DFT results

With ωB97M-V/SMD//B3LYP-D4 with no outer waters, we obtain for [Cu(HO2)(H2O2)(O2)(H2O)] (solvent: water) (square planar, triplet, ligand bound by 2 O and 1 OH, protonated at O ×2 and coordinated O; ligand, in any protonation state: peroxide) (remark: a ligand is largely a radical, so the oxidation state is only formal) an IAO-derived charge on the copper atom of 1.29 e, an intrinsic atomic orbital (IAO) charge of the H2O2 ligand of 0.01 e, an intrinsic atomic orbital (IAO) charge of the O2 ligand of -0.67 e, an intrinsic atomic orbital (IAO) charge of the HO2 ligand of -0.69 e, an IAO fragment charge of coordinated H2O of 0.06 e and a charge of the most positive hydrogen atom in the intrinsic atomic orbital basis of 0.441 e.